First-principles data

r²SCAN+rVV10 run on polar orthorhombic (Pca21) ZrO2 with Y on 6.25% of the cation sites and Ta on 6.25% of the cation sites, (001) film at -2% biaxial strain, one quasi-random Zr28Y2Ta2O64 cell, lowest unconstrained path found for polarization reversal in 32 formula units (remark: not checked against measurements) finished: activation barrier for ferroelectric switching = 30.1 meV per formula unit
DFT-PBEsol run on polar orthorhombic (Pca2_1) HfO2, Sc on 6.25% of cation sites, compensating O vacancies on 1.56% of O sites, uncompensated O vacancies on 1.56% of O sites, stress-free, one quasi-random Hf30Sc2O62 cell, uniform polarization reversal with oxygen crossing the cation planes, through Pbcm (remark: not checked against measurements) finished: activation barrier for ferroelectric switching = 164.9 meV per formula unit, total energy change on polarization reversal with the dopant configuration frozen = 11.1 meV per formula unit, Ps along c (ΔP/2) = 67.1 μC/cm2
r²SCAN+rVV10 run on (Mg, Ti)-codoped w-GaN with Mg on 25% and Ti on 25% of cation sites, stress-free, one quasi-random Ga24Mg12Ti12N48 cell, lowest unconstrained path found for polarization reversal in 48 formula units (remark: not checked against measurements) finished: activation barrier for ferroelectric switching = 84.4 meV per formula unit
DFT (r2SCAN) run on Si-doped polar orthorhombic Hf0.5Zr0.5O2 (Pca2₁) with Si on 6.25% of cation sites, (001) film at -3% biaxial strain, one quasi-random Hf15Zr15Si2O64 cell, lowest unconstrained path found for polarization reversal in 32 formula units (remark: not checked against measurements) finished: activation barrier for ferroelectric switching = 20.1 meV per formula unit